Al(CH3CH(CH2)CH3)2(Me-amd) adsorbed on Al-terminated NiAl(100), Me-amd: N,N'-dimethylacetamidinate | r2SCAN+rVV10//rev-vdW-DF2 (remark: the same calculation in rev-vdW-DF2 missed its lab check on binding energies; some starts fell apart, so it may be short-lived) | harmonic free energy of adsorption at 10 Pa (200 °C): -1.60 eV | harmonic free energy of adsorption at 10 Pa (300 °C): -1.23 eV | harmonic free energy of adsorption at 10 Pa (400 °C): -0.86 eV
AlH2(iPr-amd) adsorbed on Al-terminated Ni2Al3(10-11), iPr-amd: N,N'-diisopropylacetamidinate | r2SCAN+rVV10//rev-vdW-DF2 (remark: the same calculation in rev-vdW-DF2 missed its lab check on binding energies) | harmonic free energy of adsorption at 10 Pa (200 °C): -0.67 eV | harmonic free energy of adsorption at 10 Pa (300 °C): -0.32 eV | harmonic free energy of adsorption at 10 Pa (400 °C): 0.02 eV